* rock-salt PbSe in No. 225, substitutional Pd impurity at the Pb site: HSE06 (remark: this charge state isn't settled) Pd–Se nearest-neighbour bond length for charge 0 2.54 angstrom, Pd displacement from the ideal lattice site, charge state 0 0.01 angstrom, Pd–Se nearest-neighbour bond length for charge -2 2.53 angstrom, Pd displacement from the ideal lattice site, charge state -2 1.62 angstrom
* 4H-SiC in No. 186, substitutional Ru impurity at the Si site, Si(h) site, total magnetization 1 μ_B (q = +1) and 0 μ_B (q = 0): HISS + one-dimensional multiphonon theory with HSE06 coupling (remark: such values missed their lab check badly, and real capture can be far faster) direct NMP hole capture cross section, 300 K, charge state 0 1.2e-19 cm²
* HNMe2 adsorbed on bare Si(111), with adatoms and rest atoms (2×2), intact molecule, surface coverage 0.65 nm^-2: RPBE-D3//r²SCAN+rVV10 (remark: the same calculation in r2SCAN+rVV10 missed its lab check) adsorption energy E_ads (negative = exothermic) -1.02 eV
* amorphous In-Zn oxide (In:Zn = 1:5), Zn atom (with a share of the trapped electrons; neighbours O at 1.95, 1.95 and 2.03 Å; nearest metal Zn at 2.69 Å; 2.57 Å from the defect) at interstitial H (charge -1; as a hydroxyl; nearest metals Zn at 2.4 Å, Zn at 2.6 Å, Zn at 2.7 Å, Zn at 2.9 Å and Zn at 3.0 Å): HSE06 ΔSCF on r²SCAN geometries (remark: not checked against measurements; a learned potential made the glass; it may ionize in a larger cell; metals trap two of the electrons, and in HSE06 such forms are almost never as stable as charge +1; without the cell's charged background, about 0.2 eV higher per unit of positive charge) E_B(Zn 2p) − ⟨E_B(Zn 2p, defect-free film)⟩ -0.42 eV
* amorphous indium zinc oxide with an atomic In:Zn ratio of 2:1, In atom (bonded to 5 O; 3.99 Å from the defect) at an O vacancy (charge +2; the missing O was bonded to 3 In and 1 Zn; nearest metals In at 2.3 Å, In at 2.5 Å, In at 2.6 Å, In at 2.8 Å and Zn at 2.9 Å): LAK on r²SCAN geometries (remark: such values missed their lab check, which had only other elements; a learned potential made the glass; includes a lasting rearrangement of the glass) quadrupole coupling constant C_Q of ¹¹⁵In 216 MHz
* cubic TaC in No. 225, freestanding NW (wire axis ∥ [111], D = 0.43 nm), Ta5C5 per period, 10 atoms in total: r²SCAN (remark: partly reconstructed from the ideal cut; magnetic here, unlike the bulk, perhaps spuriously) mean relative bond-length change Δd/d_0 on relaxing the ideal bulk-truncated structure -8.0 %, largest center-to-center distance between atoms across the nanowire 3.1 angstrom
* wurtzite AlN in P63mc, Cr on Al's site, charge -1, 4 unpaired electrons, no free-carrier scattering, 1e20 defects/cm³: PBEsol (partly with r²SCAN force constants) + T-matrix and Boltzmann transport (remark: the same calculation in r2SCAN missed its lab check on dopants that give free carriers; the defect's scattering is probably a little low; leaves out scattering by the defect's spin or reorientation; sensitive to a small gap between the defect's levels) average inverse phonon lifetime due to defects at 2 THz 5.3 ns⁻¹, average inverse phonon lifetime due to defects at 3 THz 380 ns⁻¹, average inverse phonon lifetime due to defects at 4 THz 78 ns⁻¹, average inverse phonon lifetime due to defects at 6 THz 110 ns⁻¹, average inverse phonon lifetime due to defects at 8 THz 99 ns⁻¹, average inverse phonon lifetime due to defects at 12 THz 110 ns⁻¹
* InMe3 adsorbed on bare rutile GeO2(110), coverage 0.93 per nm², reacted: split into InC2H6 (on O) and CH3 (on Ge), 1 In-C bond opened: r²SCAN+rVV10 nonlocal dispersion contribution to the adsorption energy -0.49 eV
* alpha-Al2O3 in No. 167, substitutional Ag impurity at the Al site, charge -1, spin 1/2, about C1 symmetry, nucleus: O with 3 Al at 1.80 to 1.92 Å and 1 Ag at 2.27 Å, 2.27 Å from the atom with the most spin: HSE06 isotropic ¹⁷O hyperfine constant A_iso -17.3 MHz, electron–nuclear dipolar coupling constant T for ¹⁷O (A∥ = A_iso + 2T) -9.26 MHz, C_Q(¹⁷O) 2.31 MHz, EFG asymmetry parameter η 0.75, Voronoi spin population of the atom 0.049 electrons, s-orbital spin population in the atom's PAW sphere 0.002 electrons
* amorphous gallium zinc oxide with an atomic Ga:Zn ratio of 2:1, Zn atom (bonded to 4 O; 3.35 Å from the defect) at interstitial H (charge -1; as a hydroxyl; nearest metals Ga at 2.5 Å, Ga at 2.5 Å, Ga at 2.6 Å, Ga at 3.0 Å and Ga at 3.1 Å): r²SCAN (remark: not checked against measurements; a learned potential made the glass; metals trap two of the electrons; includes a lasting rearrangement of the glass; without the cell's charged background, about 0.2 eV higher per unit of positive charge; with the core hole its sign may differ) initial-state contribution to the Zn 1s binding energy shift from the average over Zn atoms in the defect-free film -0.24 eV, ΔE_B(Zn 1s, initial state) with respect to the same site in the defect-free cell -0.16 eV
* amorphous indium zinc oxide with an atomic In:Zn ratio of 5:1, O atom (neighbours Zn at 2.03 Å (which has 4 O), In at 2.15 Å (5 O), In at 2.28 Å (5 O), In at 2.32 Å (5 O); 2.6 Å from the defect) at an O vacancy (charge +2; the missing O was bonded to 4 In and 1 Zn; nearest metals Zn at 2.2 Å, In at 2.5 Å, In at 2.6 Å, In at 2.7 Å and In at 2.8 Å): r²SCAN with half a core hole (remark: such values missed their lab check; a learned potential made the glass) change in oxygen K-edge X-ray absorption onset energy from that of the same atom without the defect -0.19 eV, O K-edge XAS centroid shift vs. the same atom in the defect-free structure -0.02 eV
* interstitial Ga in amorphous MoN, geometry-optimized from the largest cavities, site average: r²SCAN (remark: this method missed its lab check; a learned potential made the glass; single hops understate the barrier to diffusion) minimum single-hop barrier 1.75 eV, solution energy at the easiest hop's saddle against bulk Ga 2.20 eV
* interstitial O near the interface of Al2O3 on cation-terminated In0.5Ga0.5As(001), 9.0 Å into the In0.5Ga0.5As from interface 2, the lower cation-terminated (001) face of In0.5Ga0.5As against Al2O3, bonded to 1 As + 1 Ga at charge 0, bonded to 2 Ga + 2 In at charge -2: HSE06 (remark: one site in one model; one charge is only metastable; its depth differs with its charge; this method missed its lab check; includes rebonding) mass-weighted displacement ΔQ between charge states 0 and -2 17.2 amu^½ Å
* m-HfO2, complex formed by a substitutional Ti impurity at the Hf site and a substitutional C impurity at the O site, charge +2, on the O site with 3 Hf at 2.04 to 2.14 Å, atom: C with 2 O at 1.48 to 1.50 Å, 1 Ti at 1.98 Å and 2 Hf at 2.40 to 2.76 Å, part of the defect: r²SCAN QTAIM atomic charge of C in the ground state 0.15 e
* single Co adatom on Ta(110) with Pt in a quarter of its top layer: PBEsol (remark: the same calculation in r2SCAN+rVV10 missed its lab check on metal adatoms; the added element's arrangement is assumed) E_ads (vs. isolated atom, negative = bound) -5.214 eV
* hydroxylated bixbyite In2O3(111), with 3.4 bridging OH per nm², surface O atom (bonded to Mo of the adsorbate; 3.5 Å above the adsorbate-free surface's top heavy atom) beside reacted MoF6 (split into F5MoO (with O from the slab, on In) and F (on In)), coverage 0.56 per nm²: HSE06 ΔSCF on r²SCAN+rVV10 geometries (remark: its lab check passed, but had no case like this; other products may be lower; less sure, as electrons probably drifted into a level that the hole pulls down) O 1s core-level binding energy (CLBE, from the surface's pre-adsorption vacuum level, aligned to one measured peak) 536.81 eV, oxygen 1s core-electron binding energy shift (ΔCEBE) from the same level in the substrate 2.98 eV